Computed values

Within r2SCAN+rVV10, Ba(OH)2·3H2O (#62) is found to have a phonon cut-off frequency ν_max of 3694 cm-1, an ω_LO,max at Γ of 3694 cm-1, a mean phonon frequency of 1077 cm-1, a Debye temperature Θ_D based on the mean phonon frequency ⟨ω⟩ of 2065 K, a max. phononic bandgap width of 1038 cm-1 and a zero-point energy (ZPE) of 200.2 meV per atom.
AgIn5S8 (#216) was studied in HSE06+SOC, where its equilibrium electron-hole pair density of the undoped crystal at 600 K equals 8.1e+15 per cm³ and its equilibrium electron-hole pair density of the undoped crystal at 900 K equals 3e+17 per cm³.
Within r2SCAN+SOC, ordered Hg0.5Cd0.5S (#115) (remark: The undoped crystal's own electrons and holes change the coefficient by 10 μV/K or more up to 10¹⁸ per cm³ at 600 K and up to 10¹⁹ at 900 K, and the second set's often at heavier doping and lower temperature too. Those values, of which some even have their sign reversed, hang on the gap, and on giving electrons and holes the same relaxation time. r2SCAN usually makes a gap too narrow. HSE06 gives these bands a gap of 1.22 eV) is found to have an intrinsic σ/τ at 600 K of 0.012 ×10¹⁸ per Ω m s and an intrinsic σ/τ at 900 K of 0.16 ×10¹⁸ per Ω m s.
Within PBEsol+SOC, kotulskite (PdTe) (#194) is found to have a plasma frequency of 5.5 eV, a square root of the mean-square Fermi velocity of 0.59 ×10⁶ m/s, a logarithmic average phonon frequency ω_log of 9.7 meV, a coupling-weighted RMS phonon energy of 11 meV, a λ⟨ω²⟩ of 92 meV² and a phonon energy ħω where cumulative λ(ω) reaches λ/2 of 9.7 meV.
Within r2SCAN, RhSnTe (#14) is found to have a mean vibrational wavenumber of the Rh sublattice of 171 cm-1, a mean vibrational wavenumber of the Sn sublattice of 135 cm-1 and a mean vibrational wavenumber of the Te sublattice of 132 cm-1.
Within r2SCAN, UOs2Si2 (I4/mmm) is found to have a vibrational free energy F_vib at T = 50 K of 41 meV per atom, a vibrational free energy F_vib at T = 100 K of 38 meV per atom, a vibrational free energy F_vib at T = 200 K of 21 meV per atom, a vibrational free energy F_vib at T = 298 K of -5 meV per atom, a vibrational free energy F_vib at T = 600 K of -126 meV per atom and a vibrational free energy F_vib at T = 1000 K of -344 meV per atom.
Within r2SCAN+SOC, negative charge carriers (e⁻) in Cd2ZnTe2Se (#36) is found to have a thermopower at 900 K for a doping level of 1e+18 cm⁻³ of -355 uV/K and a thermopower at 900 K for a doping level of 1e+19 cm⁻³ of -174 uV/K.
Within r2SCAN+SOC, holes in the valence band of Sr2LaGaO5 (#69) is found to have a thermopower at room temperature for a doping level of 1e+18 cm⁻³ of 600 uV/K, a thermopower at room temperature for a doping level of 1e+19 cm⁻³ of 403 uV/K, a thermopower at room temperature for a doping level of 1e+20 cm⁻³ of 216 uV/K and a thermopower at room temperature for a doping level of 1e+21 cm⁻³ of 77 uV/K.